DFT results

With optB88-vdW, we obtain for Sn2GeC (P-4m2) (remark: doubtful: it includes the strain energy of another functional's geometry) a mixing enthalpy with respect to F-43m SnC and F-43m SnGe of 224.3 meV/atom.